hexagonal MnNi5 [P-62m, hexagonal], (10-10) surface plane, 11.1 Å film by r²SCAN → near-Fermi-level density of states (DOS, window half-width ≈ 0.2 eV) 0.805 states/eV per atom, spin polarization near E_F -54.56 %, largest on-site spin moment 3.639 μ_B
CaAuCuGe2 [I-4m2], (100) surface, 10.6 Å film by mBEEF → near-Fermi-level density of states (DOS, window half-width ≈ 0.2 eV) 0.429 states/eV per atom
tetragonal Ta3Nb4Rh [P4/mmm, tetragonal] by HISS → near-Fermi-level density of states (DOS, window half-width ≈ 0.2 eV) 0.779 states/eV per atom
cubic Au4Al [P2_13, cubic], (001) surface plane, 10.4 Å film by r²SCAN → near-Fermi-level density of states (DOS, window half-width ≈ 0.2 eV) 0.286 states/eV per atom
cubic Hf2MoPd [Fm-3m, cubic], (110) surface plane, 11.5 Å film by r²SCAN → near-Fermi-level density of states (DOS, window half-width ≈ 0.2 eV) 0.704 states/eV per atom
tetragonal BaRhPtIn2 [P4/nmm, tetragonal], (100) surface plane, 4.6 Å film by HSE → near-Fermi-level density of states (DOS, window half-width ≈ 0.2 eV) 0.389 states/eV per atom
rhombohedral Ti3Nb2Al2 [R-3m, rhombohedral], (0001) surface plane, 13.3 Å film by rev-vdW-DF2 → near-Fermi-level density of states (DOS, window half-width ≈ 0.2 eV) 1.201 states/eV per atom
tetragonal CaIr2GaSi [P4/nmm, tetragonal], (100) surface plane, 8.2 Å film by r2SCAN+SOC → near-Fermi-level density of states (DOS, window half-width ≈ 0.2 eV) 0.423 states/eV per atom
tetragonal MgSc5Ir4 [P4/mmm, tetragonal] by GGA-PBEsol → near-Fermi-level density of states (DOS, window half-width ≈ 0.2 eV) 0.356 states/eV per atom, modulus of rigidity (Hill average) 59.39 GPa, E_VRH 149.4 GPa, C11 226.0 GPa, C12 55.10 GPa, C13 68.81 GPa
Cr3N2, (0001) film, about 7 Å thick, with P for the outermost N by r²SCAN → near-Fermi-level density of states (DOS, window half-width ≈ 0.2 eV) 1.096 states/eV per atom
rhombohedral Co2Al3 [R-3m, rhombohedral], (10-11) surface plane, 9.4 Å film by GGA-PBEsol → near-Fermi-level density of states (DOS, window half-width ≈ 0.2 eV) 0.817 states/eV per atom, spin polarization near E_F -19.54 %, largest on-site spin moment 1.117 μ_B
Ta2NiS4 [P-3m1] by r2SCAN+rVV10 → near-Fermi-level density of states (DOS, window half-width ≈ 0.2 eV) 0.349 states/eV per atom, spin polarization near E_F -18.99 %
monoclinic In2Al [C2/c, monoclinic], (001) surface plane, 6.7 Å film by MGGAC → near-Fermi-level density of states (DOS, window half-width ≈ 0.2 eV) 0.350 states/eV per atom
La4HfAs5 [I4], (100) surface, 14.1 Å film by r²SCAN → near-Fermi-level density of states (DOS, window half-width ≈ 0.2 eV) 0.244 states/eV per atom
tetragonal Ru2NiCuAl4 [I4mm, tetragonal] by r2SCAN+rVV10 → near-Fermi-level density of states (DOS, window half-width ≈ 0.2 eV) 0.334 states/eV per atom
tetragonal FeRh3Al2 [P4/mmm, tetragonal] by GGA-PBEsol → near-Fermi-level density of states (DOS, window half-width ≈ 0.2 eV) 0.507 states/eV per atom, spin polarization near E_F -65.44 %, modulus of rigidity (Hill average) 101.5 GPa, E_VRH 263.1 GPa, C11 311.7 GPa, C12 158.2 GPa
Cu2Sb2S5 [C2/m] by OFR2 → near-Fermi-level density of states (DOS, window half-width ≈ 0.2 eV) 0.584 states/eV per atom
orthorhombic AuBi [Fddd, orthorhombic] by HISS (remark: doubtful) → near-Fermi-level density of states (DOS, window half-width ≈ 0.2 eV) 0.361 states/eV per atom
Sc2Ni2Zn, (010) film, about 8 Å thick (on the ordered crystal's own axes), with Ir for the outermost Ni by HSE → near-Fermi-level density of states (DOS, window half-width ≈ 0.2 eV) 0.444 states/eV per atom
monoclinic K2N2F [C2/m, monoclinic] by GGA-PBEsol → near-Fermi-level density of states (DOS, window half-width ≈ 0.2 eV) 0.452 states/eV per atom, modulus of rigidity (Hill average) 14.02 GPa, E_VRH 35.76 GPa, ν_H 0.276, polycrystalline longitudinal elastic wave velocity v_l 4.434 km/s, transverse wave speed c_T in a polycrystalline solid 2.468 km/s
orthorhombic PtNiCu3 [Imm2, orthorhombic], (010) surface plane, 7.0 Å film by HSE → near-Fermi-level density of states (DOS, window half-width ≈ 0.2 eV) 0.312 states/eV per atom
VCo4Ga3, (100) film, about 8 Å thick ({110} on the underlying cubic axes) by GGA-PBEsol → near-Fermi-level density of states (DOS, window half-width ≈ 0.2 eV) 0.668 states/eV per atom, largest on-site spin moment 0.000 μ_B
Pd2In3, (100) surface slab, about 11 Å thick, with Tl for the outermost In by vdW-DF3-opt1 → near-Fermi-level density of states (DOS, window half-width ≈ 0.2 eV) 0.372 states/eV per atom
CoPt2Ni4, (100) surface slab, about 8 Å thick (on the ordered crystal's own axes) by HSE → near-Fermi-level density of states (DOS, window half-width ≈ 0.2 eV) 0.298 states/eV per atom, spin polarization near E_F -15.67 %, largest on-site spin moment 2.344 μ_B